Calculated properties

SCC-DFTB+LJ (tight binding) gives n-butane (C4H10) (pressure: 1 GPa) (remark: doubtful) an average electron effective mass of 1.11 m0.